DFT results

| formula | space group | functional | remark | m_e* [m0] |
|---|---|---|---|---|
| silver(III) oxide | Fdd2, No. 43 | DFT-PBEsol | - | 0.90 |
| MgZnSe2 | Cm | MS1 | - | 0.18 |
| Ti2FePtSb2 | I-42d | DFT-PBEsol | doubtful | 0.65 |
| ordered Sc0.25Ga0.5Al0.25N | Pm, No. 6 | DFT-PBEsol | - | 0.28 |